1. tetrataenite (NiFe), In_Ni defect, 1 out of 16: DFT-r2SCAN mean density of states in a window of roughly ±0.4 eV centred on E_F 0.606 states/eV per atom, spin polarization around the Fermi energy -52.68 %, highest spin moment of any atom 2.943 μ_B
2. Mg2TiPd9 in P4/mmm, No. 123: optB88-vdW mean density of states in a window of roughly ±0.4 eV centred on E_F 0.832 states/eV per atom
3. Hf3C2Si in P63/mmc, No. 194, B_i^{0} defect, periodic cell with 36 atoms: DFT-HSE06 mean density of states in a window of roughly ±0.4 eV centred on E_F 0.224 states/eV per atom
4. Y2Cu4GaAl3 in P-4m2, No. 115, Si_Ga defect, 1 out of 4: DFT-HSE06 mean density of states in a window of roughly ±0.4 eV centred on E_F 0.388 states/eV per atom
5. La4SbTe7 in P-4m2: SOGGA (remark: doubtful) mean density of states in a window of roughly ±0.4 eV centred on E_F 0.213 states/eV per atom
6. RhPt in I41/amd, No. 141, V_Pt^{0} defect, periodic cell with 32 atoms: DFT-r2SCAN mean density of states in a window of roughly ±0.4 eV centred on E_F 1.500 states/eV per atom
7. Pd4Cu3Ga in I4/mmm, No. 139: DFT-PBEsol mean density of states in a window of roughly ±0.4 eV centred on E_F 0.274 states/eV per atom
8. fcc Co, Si_Co defect, 1 out of 27: DFT-PBEsol mean density of states in a window of roughly ±0.4 eV centred on E_F 1.135 states/eV per atom, spin polarization around the Fermi energy -56.65 %, highest spin moment of any atom 1.661 μ_B